First-principles data

RbLaIrO₄ (No. 107), biaxial ε_∥ = +1%, (100) plane; GGA-PBE; cell volume per atom 14.6 Å³ per atom